Computed values

1. amorphous phase of La2Si2O7, reaction La-O + H2S → La-SH + H-O of one molecule with one La-O bond, one La–O bond (2.41 Å, chosen for a low saddle-point energy), La under attack 7-fold coordinated by O, leaving O shared by 1 Si and 2 La at 97° and 121° to the bond: transition-state theory on r2SCAN+rVV10 (remark: not checked against measurements; a learned potential made the glass; other bonds change too; includes the molecule's move from another atom, where it may react more easily; the attacked bond doesn't fully break; no tunnelling or back reaction) common logarithm of the preexponential factor A in s⁻¹ (T = 25 °C, zero-point contribution included) 13.6, common logarithm of the preexponential factor A in s⁻¹ (T = 400 °C, zero-point contribution included) 13.0, common logarithm of the preexponential factor A in s⁻¹ (T = 900 °C, zero-point contribution included) 12.8
2. TiN (Fm-3m), A step (close-packed, with a square microfacet) on the Ti-ended (111) surface, unreconstructed, one layer high, from the vicinal (335) surface with terraces 9.5 Å wide, second lowest-energy edge termination in PBEsol at midway chemical potentials, whose least coordinated atom is Ti with 3 neighbours, with 0.33 more N atoms per period than the crystal and its terraces would have, mean over the Ti atoms with 3 neighbours within 2.53 Å: PBEsol displacement Δz from the ideal bulk site along the outward normal of the vicinal surface -0.13 Å, average bond length change relative to bulk -4.5 %, occupied d-band center relative to the Fermi level -2.56 eV
3. ordered Ga0.875Al0.125As (F-43m, no. 216), substitutional Nb impurity at the Al site, chemically ordered alloy, elemental reservoirs (Δμi = 0 for all species): rev-vdW-DF2 with HSE06 band edges (remark: not checked against measurements) formation energy with the Fermi level at midgap 2.47 eV, thermodynamically stable charge state at EF = E_VBM + Eg/2 0.00 e
4. O(2×2)/Ru(0001) surface with hcp-site O at 1/4 ML coverage, surface Ru atom (bonded to 9 Ru, and to N of the adsorbate; 1.1 Å below the adsorbate-free surface's top heavy atom; one of 2 alike) beside intact adsorbed SiH2(NMe2)2, at a coverage of 0.99/nm²: PBEsol ΔSCF on r2SCAN+rVV10 geometries (remark: its lab check passed, but had no case like this; at best metastable, as a reacted form is lower; a bond of the surface opens) Ru 3d5/2 BE (vs. EF, one-point calibration to experiment) 279.77 eV, EB(Ru 3d5/2) − EB(substrate Ru 3d5/2) -0.23 eV
5. gaseous Zr(NMe2)3(O2CH), name: tris(dimethylamido)(formato)zirconium: ωB97M-V//ωB97X-D3(BJ) (remark: not checked against measurements; the ion is at best metastable) adiabatic electron affinity -0.16 eV, first VDE of the corresponding monoanion 0.29 eV
6. monoclinic hafnium dioxide, substitutional Hg impurity at the Hf site, charge -3, spin 1/2, about C1 symmetry, nucleus: O with 3 Hf at 2.07 to 2.16 Å, 2.64 Å from the atom with the most spin: r2SCAN on HSE06 geometries (remark: this charge is never the stable one; in a test radical the isotropic part was over 25% off the all-electron value) Fermi contact hyperfine coupling a_iso of ¹⁷O -44.9 MHz, ¹⁷O anisotropic HFCC A_aniso (A∥ = A_iso + 2A_aniso) -4.74 MHz
7. β-Ga2O3 (C2/m), C on O's site next to Mg on Ga's site, charge 0, spin 1/2, on the O site with 3 Ga at a mean 1.91 Å and the Ga site with 6 O at a mean 2.00 Å, about C1 symmetry, nucleus: O with 1 C at 1.42 Å and 2 Ga at 1.91 to 2.17 Å, 1.42 Å from the atom with the most spin: PBEsol on HSE06 geometries Fermi contact hyperfine coupling a_iso of ¹⁷O -7.41 MHz, ¹⁷O anisotropic HFCC A_aniso (A∥ = A_iso + 2A_aniso) -24.0 MHz, electric quadrupole interaction constant eQV_zz/h of O-17 -6.89 MHz, Voronoi spin population of the atom 0.140 electrons
8. carbon (C) (Fd-3m, no. 227), O_i at the Lomer dislocation, Burgers vector 1/2⟨110⟩, line along ⟨110⟩, glide plane (001), core structure: 5/7 ring, one defect per 10.1 Å of line: r²SCAN (remark: this method missed its lab check in Si; the crystal between the cell's cores is strongly sheared) Eb to the dislocation (q = 0, Eb > 0 attractive) 7.87 eV
9. α-cristobalite SiO2(101) with 4.9 single silanols per nm², those unreacted O-H bonds that were held in place (7 per cell) around the step O-MoCl4* + H2O + H2O → O-MoCl3(OH)* + HCl + H2O (earlier: MoCl5 binds at O-H and loses Cl as HCl), 1.6 nm² cell: finite-field PBEsol (remark: not checked against measurements; the product may have lower forms; each bond is taken as a local mode) sum of the infrared intensities of their stretching vibrations after the step, for light polarized along the surface normal 328 km/mol
10. rutile-structured TiO2 with Ti-site co-substitution of 1 Zn and 2 Ta per 16-f.u. supercell, Cm symmetry, lowest in energy of the configurations tested, zero-stress cell, axes as in ideal rutile (a ≤ b), single domain at constant strain and 0 K: LDA (remark: the same calculation in r2SCAN+rVV10 missed its lab check; the rutile cell can't hold a distortion that may lower it; a very soft mode makes the permittivity uncertain along one axis; functionals disagree on how polar it is; the cell is polar, so this may be a frozen ferroelectric's response; undoped rutile TiO2 comes out much too soft) smallest principal static dielectric constant εs,min 121, intermediate principal value of the static permittivity tensor 180, static relative permittivity εr (maximum principal value) 520
11. NiAl(001)/PbTiO3(001)/NiAl(001) capacitor (P4mm film, Ni-terminated electrodes) under short-circuit boundary conditions, 16 cation planes thick, ending in TiO2 below and PbO above, CsCl-type NiAl strained to fit the film, abrupt single-domain model, polarized away from the top interface, planes counted from the interface that the polarization points away from: r2SCAN+rVV10 (remark: not checked against measurements) plane-resolved DOS at E = EF in cation plane no. 7 1.9e-05 per eV per cation, plane-resolved DOS at E = EF in cation plane no. 8 5.5e-05 per eV per cation, plane-resolved DOS at E = EF in cation plane no. 9 0.00013 per eV per cation, plane-resolved DOS at E = EF in cation plane no. 10 0.0045 per eV per cation, plane-resolved DOS at E = EF in cation plane no. 11 0.0012 per eV per cation, plane-resolved DOS at E = EF in cation plane no. 12 0.15 per eV per cation
12. hydroxylated (111)-oriented slab of bixbyite In2O3 with 3.4 bridged OH groups per nm², O atom (in C2H3O2; bonded to C, and to In of the surface; accepting an H bond from O) of reacted acetic acid (split into C2H3O2 (on In) and H (on O)), at a coverage of 0.56/nm²: r2SCAN on r2SCAN+rVV10 geometries (remark: other products may be lower) ground-state QTAIM charge of O -1.26 e, net Bader charge of the core-ionized oxygen atom, core-hole charge included -0.74 e, extra electrons in the adsorbate's Bader volumes with the core hole relative to the ground state (overestimate of charge transfer) 0.22
13. amorphous GaZnO_x (Ga/Zn = 1/2), O atom (bonded to 1 Ga and 2 Zn; 3.58 Å from the defect) at interstitial H (charge +1; as a hydroxyl; nearest metals Zn at 2.4 Å, Ga at 2.4 Å, Zn at 2.5 Å, Zn at 2.7 Å and Ga at 2.9 Å): r²SCAN (remark: such values missed their lab check; a learned potential made the glass) ¹⁷O quadrupolar coupling constant C_Q 5.76 MHz, quadrupole asymmetry parameter η 0.49
14. La_i in amorphous Ru72B28, relaxed from the largest voids, site-averaged: r²SCAN (remark: a learned potential made the glass) QB(La) at the TS of the lowest-Ea hop 1.35 e, atomic volume of La from Bader analysis, saddle point of the easiest hop 17.9 Å³, on-site magnetic moment of lanthanum at the saddle point of the lowest-activation-energy hop 0 Bohr magnetons, nearest-neighbor distance of La at the saddle point of the lowest-barrier hop 2.68 Å
15. vacant O site near the interface of orthorhombic-phase HfO2(100) on amorphous Al2O3, 0.7 Å into the amorphous Al2O3 from interface 1, total charge 0, reaction: the O vacancy + H2 → 2 H on its cations: r²SCAN (remark: one path at one site in one model; may include a change elsewhere in the stack; only H's modes are counted, with one too many at the saddle; not checked against measurements) zero-point vibrational energy (ZPVE) correction to the forward barrier height, with H -0.050 eV, ZPE correction to the forward barrier (D) -0.035 eV, ΔE_ZPE,rev (H) -0.062 eV, zero-point vibrational energy correction to the reverse activation barrier, deuterium isotope -0.044 eV, zero-point energy contribution to ΔE of reaction, with hydrogen 0.012 eV, zero-point energy correction to the reaction energy, with deuterium 0.008 eV
16. tetragonal (P42/nmc) Hf0.5Zr0.5O2 with Ca on 3.12% of the cation sites and Ta on 6.25% of the cation sites, stress-free, one quasi-random Zr15Hf14Ta2CaO64 cell: PBEsol (remark: the same calculation in r2SCAN+rVV10 missed its lab check; the tetragonal cell is distorted, and is tetragonal only on average) εr^S (static, mean) 34.1, lowest principal clamped static permittivity ε^S 25.0, intermediate principal static κ at fixed strain 35.8, highest principal component of the static clamped-strain permittivity 41.5